Computed values

Q: What does RPBE on rescaled r²SCAN geometries (VASP) give for germanium on a scandium site at a coherent twin boundary (CTB) on (111) in scandium trialuminide (Pm-3m, no. 221) (a mirror twin) (remark: not checked against measurements; the reference site may not be converged)?
A: The E_seg at the site nearest the fault plane, negative for binding is -0.126 eV.

Q: What does PBEsol on r²SCAN geometries give for O on N's site at the I1 stacking fault on (0001) in GaN (P63mc) (charge +1) (remark: not checked against measurements)?
A: The dopant segregation energy at the site closest to the fault plane, taken from the side of the polar fault with the lower dopant energy, negative values meaning segregation is favored is 0.079 eV and the dopant segregation energy at the most favorable site near the fault, taken from the side of the polar fault with the lower dopant energy, negative values meaning segregation is favored is 0.002 eV.

Task: estimate the r²SCAN (VASP) result for yttrium on an aluminum site at a coherent twin boundary (CTB) on (111) in aluminium (Fm-3m, no. 225) (remark: not checked against measurements; the reference site may not be converged).
Answer: E_seg at the site nearest the fault plane, negative for binding -0.069 eV and segregation energy at the lowest-energy site near the fault (negative = bound) -0.140 eV

Task: estimate the r2SCAN meta-GGA result for Ni substituting for Mo at the unstable stacking fault for 1/2[11-1] slip on (112) in molybdenum (Im-3m, no. 229) (remark: not checked against measurements).
Answer: E_seg at the site nearest the fault plane, negative for binding -0.912 eV

Task: estimate the BEEF-vdW on rescaled rev-vdW-DF2 geometries result for substitutional As at the Ir site 0.6 Å below the Si-terminated IrSi(011) surface (axes b < a < c, As relaxes off the site) (remark: the same calculation in rev-vdW-DF2 missed its lab check on pure metals; reference state: a whole plane shifted sideways, so it may depend on the slab's size).
Answer: seg. energy (ref. like site at depth 3.5 Å, negative favors this site) -1.56 eV

Q: What does r2SCAN meta-GGA give for substitutional In on the Si site at a stacking fault on the (110) plane in moly disilicide (I4/mmm, no. 139) (with a shift of 1/4[1-11]) (remark: not checked against measurements)?
A: The E_seg at the site nearest the fault plane, negative for binding is 0.004 eV and the segregation energy at the lowest-energy site near the fault (negative = bound) is -0.048 eV.

Task: estimate the r²SCAN+rVV10 on rescaled rev-vdW-DF2 geometries result for Sb replacing one Rh atom at a depth of 0.8 Å in Si-terminated RhSi(011) (MnP structure) (axes b < a < c, Sb relaxes off the site) (remark: the same calculation in rev-vdW-DF2 missed its lab check on pure metals; reference state: a whole plane shifted sideways, so it may depend on the slab's size; reference state: metastable, as a structure with a displaced host atom lies lower).
Answer: seg. energy (ref. like site at depth 3.3 Å, negative favors this site) -2.00 eV

Q: What does RPBE on r²SCAN geometries give for substitutional Si solute on the Hf site at the (0001) deformation fault (I2) in hafnium metal (P6_3/mmc, no. 194) (remark: not checked against measurements)?
A: The E_seg at the site nearest the fault plane, negative for binding is -0.291 eV.

Q: What does r2SCAN meta-GGA give for Ag substituting for W at the unstable stacking fault for 1/2[1-11] slip on (110) in wolfram (Im-3m, no. 229) (remark: not checked against measurements; the reference site may not be converged)?
A: The E_seg at the site nearest the fault plane, negative for binding is -1.099 eV and the Δγ per 1% of sites (dilute random solution estimate) is -56.1 mJ/m².

Q: What does PBEsol on r²SCAN geometries give for Cd_Zn at the PSF on the (11-20) plane in zinc monoxide (P6_3mc, no. 186) (with a shift of 1/2[1-101], charge 0) (remark: not checked against measurements)?
A: The E_seg at the site nearest the fault plane, negative for binding is -0.108 eV.

Q: What does r2SCAN meta-GGA give for F_N at the (111) CTB with a cation twin plane in titanium(III) nitride (Fm-3m, no. 225) (remark: not checked against measurements; the reference site may not be converged)?
A: The E_seg at the site nearest the fault plane, negative for binding is -0.053 eV and the Δγ per 1% of sites (dilute random solution estimate) is 1.0 mJ/m².

Q: What does r²SCAN (VASP) give for Cd_Ga at the (111) intrinsic stacking fault in gallium monophosphide (F-43m, no. 216) (charge -1) (remark: not checked against measurements; uncertain by about 0.005 eV from the potential step across the fault)?
A: The dopant segregation energy at the site closest to the fault plane, taken from the side of the polar fault with the lower dopant energy, negative values meaning segregation is favored is -0.046 eV.